HfSe3 [P21/m], -3% biaxial strain in the (001) plane by LDA => reflectance at 589 nm 48.11 %, RI at 589 nm 1.610, extinction coefficient κ (λ = 589 nm) 2.366, RI at 193 nm 1.776, extinction coefficient κ (λ = 193 nm) 2.342
rhombohedral CoMn<sub>3</sub>W<sub>2</sub> [R-3m], constrained to the Nb<sub>2</sub>Mn<sub>3</sub>Co lattice by r2SCAN => reflectance at 589 nm 62.21 %, RI at 589 nm 3.202, extinction coefficient κ (λ = 589 nm) 4.029, RI at 193 nm 0.989, extinction coefficient κ (λ = 193 nm) 2.559
orthorhombic Al<sub>2</sub>GaPdIr<sub>2</sub>Zr<sub>3</sub> [Amm2], constrained to the Ti<sub>3</sub>Ir<sub>2</sub>PdGaAl<sub>2</sub> lattice by MS-PBEl => reflectance at 589 nm 53.82 %, RI at 589 nm 3.839, extinction coefficient κ (λ = 589 nm) 3.136, RI at 193 nm 2.065, extinction coefficient κ (λ = 193 nm) 2.612
tetragonal Y<sub>3</sub>Mg<sub>2</sub> [P4/mmm], at p = 3 GPa by optPBE-vdW => reflectance at 589 nm 56.63 %, RI at 589 nm 2.801, extinction coefficient κ (λ = 589 nm) 3.375, extinction coefficient κ (λ = 193 nm) 2.119
monoclinic BaO<sub>4</sub> [P2/m] by r2SCAN+D3(BJ) => reflectance at 589 nm 53.39 %, RI at 589 nm 0.195, extinction coefficient κ (λ = 589 nm) 0.494, RI at 193 nm 1.715, extinction coefficient κ (λ = 193 nm) 0.540
β-HgS [F-43m], +2.4% strain applied along the [110] axis by PBEsol => reflectance at 589 nm 30.60 %, RI at 589 nm 3.175, extinction coefficient κ (λ = 589 nm) 0.933, RI at 193 nm 2.099, extinction coefficient κ (λ = 193 nm) 1.227; vs experimental value: unstrained HgS (F-43m): refractive index 3.37 (at 589 nm, cation coordination 4, mean if anisotropic)
B2 TiRu [Pm-3m], -1.5% uniaxial strain along [111], other dimensions held by SCAN+rVV10 => reflectance at 589 nm 58.81 %, RI at 589 nm 5.879, extinction coefficient κ (λ = 589 nm) 3.127, RI at 193 nm 0.933, extinction coefficient κ (λ = 193 nm) 2.998
HfRhIn5 [P4/mmm], at 2 GPa by r2SCAN => reflectance at 589 nm 53.11 %, RI at 589 nm 3.279, extinction coefficient κ (λ = 589 nm) 3.108, RI at 193 nm 1.034, extinction coefficient κ (λ = 193 nm) 2.481
orthorhombic CoAgRu [Pmm2], constrained to the RuIrCo lattice by r2SCAN => reflectance at 589 nm 66.89 %, RI at 589 nm 3.666, extinction coefficient κ (λ = 589 nm) 4.746, RI at 193 nm 1.032, extinction coefficient κ (λ = 193 nm) 1.997
monoclinic Bi<sub>5</sub>GeS<sub>5</sub> [C2/m] by r2SCAN => reflectance at 589 nm 58.18 %, RI at 589 nm 3.763, extinction coefficient κ (λ = 589 nm) 3.647, RI at 193 nm 0.811, extinction coefficient κ (λ = 193 nm) 1.292
tetragonal In<sub>5</sub>ReCe [P4/mmm] by r2SCAN => reflectance at 589 nm 52.25 %, RI at 589 nm 3.096, extinction coefficient κ (λ = 589 nm) 3.026, RI at 193 nm 1.152, extinction coefficient κ (λ = 193 nm) 2.559
tetragonal Mn<sub>2</sub>WGe [P4/mmm], +1.5% biaxial strain parallel to (001) by r2SCAN-L => reflectance at 589 nm 63.19 %, RI at 589 nm 3.739, extinction coefficient κ (λ = 589 nm) 4.263, RI at 193 nm 1.501, extinction coefficient κ (λ = 193 nm) 2.765
trigonal LaIn<sub>3</sub>As<sub>2</sub> [P-3m1] by r2SCAN => reflectance at 589 nm 66.78 %, RI at 589 nm 1.976, extinction coefficient κ (λ = 589 nm) 3.865, RI at 193 nm 0.740, extinction coefficient κ (λ = 193 nm) 2.138
tetragonal MgZnSiAl<sub>2</sub> [I4mm], +3% uniaxial deformation along [110], cell otherwise fixed by PBEsol => reflectance at 589 nm 69.70 %, RI at 589 nm 5.043, extinction coefficient κ (λ = 589 nm) 5.483, extinction coefficient κ (λ = 193 nm) 2.093
tetragonal PtRu<sub>7</sub> [P4/mmm] by PBEsol => reflectance at 589 nm 75.28 %, RI at 193 nm 0.767
W2Ru [I4/mmm] by SCAN+rVV10 => reflectance at 589 nm 57.87 %, RI at 589 nm 2.955, extinction coefficient κ (λ = 589 nm) 3.523, RI at 193 nm 1.820, extinction coefficient κ (λ = 193 nm) 3.317
tetragonal AuNiSb<sub>4</sub> [P4/mmm] by LDA => reflectance at 589 nm 71.12 %, RI at 589 nm 2.102, extinction coefficient κ (λ = 589 nm) 4.415, RI at 193 nm 0.855, extinction coefficient κ (λ = 193 nm) 2.181
D022 NbAl3 [I4/mmm] by PBEsol => reflectance at 589 nm 52.23 %, RI at 589 nm 4.583, extinction coefficient κ (λ = 589 nm) 2.684, RI at 193 nm 1.234, extinction coefficient κ (λ = 193 nm) 3.201
TaVSi6C8 [Pm], +3% uniaxial strain along [100], other dimensions held by r2SCAN => reflectance at 589 nm 29.54 %, RI at 589 nm 3.312, extinction coefficient κ (λ = 589 nm) 0.457, RI at 193 nm 2.964, extinction coefficient κ (λ = 193 nm) 1.563
Ga4N2PAs [Pmm2] by SG4 => reflectance at 589 nm 31.39 %, RI at 589 nm 3.137, extinction coefficient κ (λ = 589 nm) 1.084, RI at 193 nm 1.612, extinction coefficient κ (λ = 193 nm) 1.933
monoclinic As<sub>2</sub>SSe<sub>2</sub> [C2/m], at p = 1 GPa by r2SCAN+D4 => reflectance at 589 nm 47.38 %, RI at 589 nm 4.714, extinction coefficient κ (λ = 589 nm) 1.785, RI at 193 nm 1.254, extinction coefficient κ (λ = 193 nm) 2.062; vs experimental value: As2SSe2 (amorphous) at ambient pressure: refractive index 2.7 (at 1550 nm)
trigonal Al<sub>2</sub>CuGeO<sub>6</sub> [P-3m1] by r2SCAN+D3(BJ) => reflectance at 589 nm 10.47 %, RI at 589 nm 1.938, extinction coefficient κ (λ = 589 nm) 0.166, RI at 193 nm 1.855, extinction coefficient κ (λ = 193 nm) 0.350
triclinic SnCdGe<sub>2</sub>P<sub>3</sub>As [P1] by r2SCAN+rVV10 => reflectance at 589 nm 40.31 %, RI at 589 nm 3.909, extinction coefficient κ (λ = 589 nm) 1.449, RI at 193 nm 1.238, extinction coefficient κ (λ = 193 nm) 2.475
orthorhombic Al<sub>6</sub>Ni<sub>5</sub> [Immm] by r2SCAN => reflectance at 589 nm 40.32 %, RI at 589 nm 2.174, extinction coefficient κ (λ = 589 nm) 2.120, RI at 193 nm 1.696, extinction coefficient κ (λ = 193 nm) 2.388
tetragonal Sb<sub>4</sub>GaN<sub>4</sub>As [I-4m2] by MS0 => reflectance at 589 nm 47.74 %, RI at 589 nm 2.934, extinction coefficient κ (λ = 589 nm) 2.643, RI at 193 nm 1.513, extinction coefficient κ (λ = 193 nm) 1.887
hexagonal NiCoCu<sub>6</sub> [P-6m2] by PBEsol => reflectance at 589 nm 66.33 %, RI at 589 nm 2.153, extinction coefficient κ (λ = 589 nm) 3.955, RI at 193 nm 1.061, extinction coefficient κ (λ = 193 nm) 1.774
MgSiO3 post-perovskite [Cmcm], at 3 GPa by HSE06+BSE => reflectance at 589 nm 8.697 %, RI at 589 nm 1.837; vs experimental value: MgSiO3 (clinoenstatite) at ambient pressure: refractive index 1.654 (at 589 nm, single value for biaxial crystal)
V5Cr3 [P4/mmm], +1% uniaxial strain along [110] by r2SCAN => reflectance at 589 nm 57.55 %, RI at 589 nm 3.929, extinction coefficient κ (λ = 589 nm) 3.567, RI at 193 nm 0.589, extinction coefficient κ (λ = 193 nm) 2.425
HgPbS [P3m1], on the lattice of HgGeS by rev-vdW-DF2 => reflectance at 589 nm 41.20 %, RI at 589 nm 4.029, extinction coefficient κ (λ = 589 nm) 1.456, RI at 193 nm 1.494, extinction coefficient κ (λ = 193 nm) 2.132
tetragonal Pd<sub>5</sub>YSe [P4/mmm], +1.5% strain applied along the [001] axis by PBEsol => reflectance at 589 nm 54.90 %, RI at 589 nm 3.341, extinction coefficient κ (λ = 589 nm) 3.284, RI at 193 nm 1.373, extinction coefficient κ (λ = 193 nm) 1.668
tetragonal Ti<sub>2</sub>LaBaN<sub>5</sub> [P4/mmm] by LAK => reflectance at 589 nm 19.43 %, RI at 589 nm 2.414, extinction coefficient κ (λ = 589 nm) 0.573, RI at 193 nm 2.022, extinction coefficient κ (λ = 193 nm) 1.298
stannite SnHgCu<sub>2</sub>Se<sub>4</sub> by PBEsol => reflectance at 589 nm 31.32 %, RI at 589 nm 2.917, extinction coefficient κ (λ = 589 nm) 1.283, RI at 193 nm 1.848, extinction coefficient κ (λ = 193 nm) 1.958